{"formula": "Al2TaNbN4O2", "sg": "No. 1", "case": "biaxially strained by +2% in the (001) plane", "xc": "HSE06@PBE", "theoretical bandgap energy [eV]": 4.2}
{"formula": "zinc-blende FeN", "case": "at 12 GPa", "xc": "DFT (r2SCAN)", "remark": "doubtful", "theoretical bandgap energy [eV]": 0.0}
{"formula": "CsRbPb2Sn2O7", "sg": "P3", "case": "+1% uniaxial strain along [1-100]", "xc": "DFT (PBEsol)", "remark": "doubtful: the cells may differ in a second way, such as a distortion that only some of them made, so their differences needn't come from the stated change", "theoretical bandgap energy [eV]": 2.7}
{"formula": "ordered CdSe0.5Te0.5", "sg": "No. 156", "xc": "PBE+D3(BJ)", "theoretical bandgap energy [eV]": 0.2}